According to r²SCAN, cubic NaCl (Fm-3m) (stretched along [110], otherwise unconstrained) (remark: past the first instability in r2SCAN) has a volume change (at 28.7% tensile strain) of 18.0 %, a volume change (at 30% tensile strain) of 19.0 %, a volume change (at 32.5% tensile strain) of 21.2 %, a volume change (at 35% tensile strain) of 23.6 % and a volume change (at 37.5% tensile strain) of 26.0 %.
At the HSE06 ΔSCF on r²SCAN geometries level, the Ba-Cu pair (Ba_Hf–Cu_i) in m-HfO2 (charge -3, atom: Cu with 3 O at 1.94 to 2.47 Å and 4 Hf at 2.57 to 2.78 Å, part of the defect) (remark: such values missed their lab check, which had only other elements) shows a core-level Cu 2p binding-energy shift (relative to Cu on Hf's site at charge -3) of 2.05 eV.
At the transition-state theory on RPBE with r²SCAN+rVV10's prefactor level, Sn/Zn(0001) (single adatom, B step, triangular microfacet) (remark: the same calculation in r2SCAN+rVV10 missed its lab check on barriers) shows a rate per path of descending the step by a hop (25 °C) of 7.6 s⁻¹, a rate per path of descending the step by a hop (100 °C) of 1600 s⁻¹, a rate per path of descending the step by a hop (250 °C) of 680000 s⁻¹ and a rate per path of descending the step by a hop (400 °C) of 2e+07 s⁻¹.
At the rev-vdW-DF2 level, AlH(CH3)2* on Al/Ni-terminated NiAl(110) precovered with 3.2 CH2CHCH2/nm² (surface cell area 0.94 nm²) shows a shortest bond from adsorbate Al to surface Ni of 2.48 Å, a shortest bond from adsorbate Al to surface Al of 2.98 Å, a shortest bond from adsorbate H to surface Ni of 1.58 Å, a longest Al-C bond length within the adsorbate of 2.02 Å and a Al-H bond length within the adsorbate of 1.87 Å.
At the r²SCAN+rVV10 level, an O atom (bonded to C and Al) of intact adsorbed Al(OEt)3 on (101) surface of α-cristobalite SiO2 with a single-silanol density of 4.9 nm⁻² (surface concentration Γ = 0.61 nm⁻²) shows a bond length O-C of 1.40 Å, a bond length O-Al of 1.69 Å and a height above the adsorbate-free surface's top heavy atom of 2.9 Å.
At the RPBE//rev-vdW-DF2 level, the reaction Ru(dmbd)(CO)3(g) + 5/4 CH3OH(g) → Ru(s) + 5/4 dmbd(g) + 3/2 CO2(g) + 5/4 HCHO(g) (dmbd: 2,3-dimethylbutadiene) (remark: this method missed its lab check, putting depositions too far uphill) shows an electronic reaction energy of 0.33 eV, a reaction free energy with each gas at 1 bar (200 °C) of -0.84 eV, a reaction free energy with each gas at 1 bar (300 °C) of -1.05 eV and a reaction free energy with each gas at 1 bar (400 °C) of -1.26 eV.
At the HISS + one-dimensional multiphonon theory with HSE06 coupling level, B on Be's site in wurtzite BeO (P63mc) (net spin 1 μB at charge 0 and 0 μB at charge -1) (remark: one charge is never the lowest (negative U); such values missed their lab check badly, and real capture can be far faster) shows a direct multiphonon capture cross-section at 300 K (electron capture at charge 0) of 3.5e-15 cm².
According to HISS, a N interstitial defect in ZB GaAs (total magnetic moment 0 μB for q = +1 and 1 μB for q = 0, metastable configuration at q = +1) (remark: such values missed their lab check) has an emission width at 0 K (electron capture at charge +1) of 0.15 eV.